1. SrZnAsF in P4/nmm: r2SCAN+rVV10 ρ$_{calc}$ 5.44 g/cc, E$_{hull}$ (compound itself excluded from the hull) -25 meV/atom, E$_{coh}$ per atom 4.03 eV/atom
2. C1 F2 Y2 in P$\bar{3}$m1, No. 164: r2SCAN meta-GGA ρ$_{calc}$ 5.15 g/cc, E$_{hull}$ (compound itself excluded from the hull) -105 meV/atom, E$_{coh}$ per atom 6.23 eV/atom
3. Se2 Te2 Y3 in C2/m, No. 12: r2SCAN meta-GGA ρ$_{calc}$ 5.42 g/cc, E$_{hull}$ (compound itself excluded from the hull) 9 meV/atom, E$_{coh}$ per atom 5.06 eV/atom, density of states at the Fermi energy 0.28 per eV per atom
4. Co7 Ni2 in P$\bar{3}$1m, No. 162: r2SCAN meta-GGA ρ$_{calc}$ 9.15 g/cc, E$_{hull}$ (compound itself excluded from the hull) 32 meV/atom, E$_{coh}$ per atom 4.70 eV/atom, density of states at the Fermi energy 0.89 per eV per atom
5. Zr5Sn3P in P63/mcm: r2SCAN meta-GGA ρ$_{calc}$ 7.34 g/cc, E$_{hull}$ (compound itself excluded from the hull) -72 meV/atom, E$_{coh}$ per atom 5.55 eV/atom, density of states at the Fermi energy 0.42 per eV per atom
6. Ba1 Mg3 Zn2 in P6/mmm, No. 191: r2SCAN meta-GGA ρ$_{calc}$ 3.77 g/cc, E$_{hull}$ (compound itself excluded from the hull) 13 meV/atom, E$_{coh}$ per atom 1.83 eV/atom, density of states at the Fermi energy 0.48 per eV per atom
7. F1 La1 O3 Si1 in P$\bar{6}$2c, No. 190: r2SCAN meta-GGA ρ$_{calc}$ 4.93 g/cc, E$_{hull}$ (compound itself excluded from the hull) -5 meV/atom, E$_{coh}$ per atom 6.64 eV/atom
8. LiY2AlO in P4/mmm: r2SCAN meta-GGA ρ$_{calc}$ 4.07 g/cc, E$_{hull}$ (compound itself excluded from the hull) -8 meV/atom, E$_{coh}$ per atom 4.75 eV/atom, density of states at the Fermi energy 0.16 per eV per atom
9. delta-yttrium sulfide in P2$_{1}$/m, No. 11: r2SCAN meta-GGA ρ$_{calc}$ 3.80 g/cc, E$_{hull}$ (compound itself excluded from the hull) 9 meV/atom, E$_{coh}$ per atom 5.82 eV/atom; vs experimental value: density = 3.82 g/cm³, cohesive energy = 5.91 eV per atom (heats of formation)
10. A-site-ordered perovskite SrCu$_{3}$Sn$_{4}$O$_{12}$: r2SCAN+U ρ$_{calc}$ 6.88 g/cc, E$_{hull}$ (compound itself excluded from the hull) 10 meV/atom
11. Au3 Ca1 Pd2 in Cmmm, No. 65: r2SCAN meta-GGA ρ$_{calc}$ 13.21 g/cc, E$_{hull}$ (compound itself excluded from the hull) 61 meV/atom, E$_{coh}$ per atom 3.85 eV/atom, density of states at the Fermi energy 0.31 per eV per atom
12. Au2 Pd1 Y1 in Pmmn, No. 59: r2SCAN meta-GGA ρ$_{calc}$ 13.00 g/cc, E$_{hull}$ (compound itself excluded from the hull) 3 meV/atom, E$_{coh}$ per atom 4.58 eV/atom, density of states at the Fermi energy 0.34 per eV per atom